DFT results

Task: estimate the r2SCAN result for trigonal PbHg2F6 in P321.
Answer: density 9.35 g/cm³, energy above competing phases 20 meV/atom and cohesive energy 2.92 eV/atom